Simulation summary

| crystal | space group | case | method | remark | result |
|---|---|---|---|---|---|
| ferroelectric LiTaO3 | R3c | Mn on Ta's site | DD-RSH-CAM | this charge state isn't settled | distance from the Mn atom to its nearest neighbour, O (charge -4) 2.07 Å; displacement of the Mn atom from the lattice site (charge -4) 0.00 Å |
| diamond cubic Si | - | tellurium-gold pair (Te(Si)–Au(Si)), charge 0, spin 1/2, about Cs symmetry, nucleus: Si with 4 Si at 2.34 to 2.36 Å, 5.77 Å from the atom with the most spin, mean of 2 alike | HSE | the isotropic part lacks core polarization | principal ²⁹Si hyperfine value (smallest in size) -8.49 MHz; principal ²⁹Si hyperfine value (middle in size) -8.74 MHz; principal ²⁹Si hyperfine value (largest in size) -14.7 MHz |
| gaseous Sb(OH) | - | name: hydroxoantimony | binary-encounter-Bethe (BEB) theory on Hartree-Fock orbitals with an ωB97M-V threshold | this method missed its lab check | peak total electron-impact ionization cross section 6.39 Å² |
| aqueous-phase conversion of [Ce(H2O)8]³⁺ to [Ce(C6H12NO4)(H2O)4]²⁺ by uptake of C6H12NO4⁻ and loss of 4 H2O | - | ligand, in any protonation state: bicinate | r2SCAN-D4/SMD//B3LYP-D4 with no outer waters | the same calculation in ωB97M-V/SMD missed its lab check; the method's mean absolute error on like measurements is 10.1 log units; Ce's f orbital was held fixed, which can move it by several kJ/mol | log10 of the binding constant at 25 °C 12.6 |